DFT results

Task: estimate the r2SCAN+rVV10 result for a gain peak (mostly the C-H stretch of CH bonded to two C) in the infrared difference spectrum (after less before, reacting groups only, field normal to the surface, 20 cm-1 line width) of the step aniline → NHPh* + H* (aniline dissociates at a bond to H) on bare Cu(111) surface (0.9 nm² supercell) (remark: not checked against measurements; the product may have lower forms).
Answer: IR intensity increase ΔI per cell, as one line of the same peak height 1.5 km/mol

Q: What does r2SCAN+rVV10 give for a gain peak (mostly the O-H stretch of weakly hydrogen-bonded OH bonded to two Al; the 2nd highest in wavenumber of 3 such) in the infrared difference spectrum (after less before, reacting groups only, field normal to the surface, 20 cm-1 line width) of the step Ru(dmbd)(CO)3 → Ru(dmbd)(CO)2* + CO (dmbd = 2,3-dimethylbutadiene) on hydroxylated α-Al2O3(0001) slab bearing 15.3 bridging OH per square nanometer of surface (1.4 nm² supercell) (remark: not checked against measurements; the product may have lower forms)?
A: The IR intensity increase ΔI per cell, as one line of the same peak height is 19 km/mol.

Task: estimate the r2SCAN+rVV10 result for a gain peak (mostly the wag of NH2 bonded to two Si) in the infrared difference spectrum (after less before, reacting groups only, field normal to the surface, 20 cm-1 line width) of the step N-H* + MoCl5 → N-MoCl4* + HCl on (0001) face of beta-Si3N4 carrying 6.0 NH2 sites and 6.0 NH sites per nm² (1.5 nm² supercell) (remark: not checked against measurements; other bonds also changed, which the equation doesn't show; the product may have lower forms).
Answer: IR intensity increase ΔI per cell, as one line of the same peak height 21 km/mol

Task: estimate the r2SCAN+rVV10 result for a gain peak (mostly the antisymmetric C-H stretch of CH3 bonded to Zn) in the infrared difference spectrum (after less before, reacting groups only, field normal to the surface, 20 cm-1 line width) of the step Zn(CH3)2(g) + H* → ZnCH3* + CH4(g) (at a surface P atom; with one H on each dimer) on H/In0.5Ga0.5P(001)-2×2 (1.3 nm² supercell) (remark: not checked against measurements; the product may have lower forms).
Answer: IR intensity increase ΔI per cell, as one line of the same peak height 1.4 km/mol

Task: estimate the r2SCAN+rVV10 result for a gain peak (mostly the symmetric Si-H stretch of SiH2 bonded to Cl and Si) in the infrared difference spectrum (after less before, reacting groups only, field normal to the surface, 20 cm-1 line width) of the step SiH2Cl2(g) → SiH2Cl* + Cl* (at an adatom and the nearest rest atom (bare Si and bare Si)) on 2×2 adatom structure of clean Si(111) (1.5 nm² supercell) (remark: not checked against measurements; the product may have lower forms).
Answer: IR intensity increase ΔI per cell, as one line of the same peak height 6.5 km/mol

Q: What does r2SCAN+rVV10 give for a gain peak (mostly the C-C stretch of CH bonded to two C and Pt; the 3rd highest in wavenumber of 3 such) in the infrared difference spectrum (after less before, reacting groups only, field normal to the surface, 20 cm-1 line width) of the step Pt(MeCp)Me3 → Pt(MeCp)Me2* + Me* on Ru(0001) covered by a quarter monolayer of hcp-hollow O in a (2×2) structure (1.0 nm² supercell) (remark: not checked against measurements; the product may have lower forms)?
A: The IR intensity increase ΔI per cell, as one line of the same peak height is 1.2 km/mol.

Q: What does r2SCAN+rVV10 give for a gain peak (mostly the O-H stretch of hydrogen-bonded OH bonded to Si) in the infrared difference spectrum (after less before, reacting groups only, field normal to the surface, 20 cm-1 line width) of the step Hf-O-H* + SiH(NMe2)3 → Hf-O-SiH(NMe2)2* + HNMe2 (earlier: HfCl4 binds at O-H and loses Cl as HCl, then H2O replaces the grafted group's Cl with OH, releasing HCl (three times)) on hydroxylated α-cristobalite SiO2(101) (single silanols, 4.9 OH/nm²) (1.6 nm² supercell) (remark: not checked against measurements; the product may have lower forms)?
A: The IR intensity increase ΔI per cell, as one line of the same peak height is 720 km/mol.

Q: What does r2SCAN+rVV10 give for a gain peak (mostly the symmetric B-H stretch of BH2 bonded to two Ge) in the infrared difference spectrum (after less before, reacting groups only, field normal to the surface, 20 cm-1 line width) of the step BH3(g) → BH2* + H* (at the two atoms of one dimer (bare Ge and bare Ge)) on Ge(001)-2×1 surface without adsorbates (2.6 nm² supercell) (remark: not checked against measurements; other bonds also changed, which the equation doesn't show; the product may have lower forms)?
A: The IR intensity increase ΔI per cell, as one line of the same peak height is 17 km/mol.

Q: What does r2SCAN+rVV10 give for a gain peak (mostly the antisymmetric C-H stretch of CH3 bonded to N; the 2nd highest in wavenumber of 3 such) in the infrared difference spectrum (after less before, reacting groups only, field normal to the surface, 20 cm-1 line width) of the step N-H* + Hf(NMe2)4 → N-Hf(NMe2)3* + HNMe2 on (10-10) face of AlN whose topmost Al atoms each carry one NH2 and whose topmost N atoms each carry one H (0.9 nm² supercell) (remark: not checked against measurements; noisy force constants; the product may have lower forms)?
A: The IR intensity increase ΔI per cell, as one line of the same peak height is 23 km/mol.

Q: What does r2SCAN+rVV10 give for a gain peak (mostly the antisymmetric C-H stretch of CH3 bonded to N) in the infrared difference spectrum (after less before, reacting groups only, field normal to the surface, 20 cm-1 line width) of the step SiMe2(NMe2)2 → SiMe2(NMe2)* + NMe2* on (-111)-oriented monoclinic HfO2 with a bare surface (1.3 nm² supercell) (remark: not checked against measurements; the product may have lower forms)?
A: The IR intensity increase ΔI per cell, as one line of the same peak height is 16 km/mol.

Q: What does r2SCAN+rVV10 give for a gain peak (mostly the antisymmetric C-H stretch of CH3 bonded to Si) in the infrared difference spectrum (after less before, reacting groups only, field normal to the surface, 20 cm-1 line width) of the step SiH3CH3(g) → SiH2CH3* + H* (at the two atoms of one dimer (bare Si and bare Si)) on 2×1 reconstruction of clean Si0.5Ge0.5(001) (2.5 nm² supercell) (remark: not checked against measurements; the product may have lower forms)?
A: The IR intensity increase ΔI per cell, as one line of the same peak height is 3.1 km/mol.

Task: estimate the r2SCAN+rVV10 result for a gain peak (mostly the O-H stretch of OH bonded to Ga) in the infrared difference spectrum (after less before, reacting groups only, field normal to the surface, 20 cm-1 line width) of the step O-GaMe2* + H2O → O-GaMe(OH)* + CH4 (earlier: GaMe3 binds at O-H and loses Me as CH4) on amorphous InGaZnO4 with 6.9 OH per nm² (1.2 nm² cell) (remark: not checked against measurements; one small patch, and a learned potential made the glass; the product may have lower forms).
Answer: IR intensity increase ΔI per cell, as one line of the same peak height 8.0 km/mol